When a Zn atom (bonded to 4 O; 3.31 Å from the defect) at interstitial H (charge -1; as a hydroxyl; nearest metals Ga at 2.5 Å, Ga at 2.7 Å, In at 2.7 Å, Ga at 3.3 Å and Zn at 3.3 Å) in amorphous InGaZnO4 of low density (5.24 g/cm³) is calculated with r2SCAN meta-GGA (remark: such values missed their lab check; a learned potential made the glass; metals trap two of the electrons, and in HSE06 such forms are almost never as stable as charge +1; includes a lasting rearrangement of the glass), the QCC C_Q for Zn-67 is 20.6 MHz and the EFG tensor asymmetry is 0.86.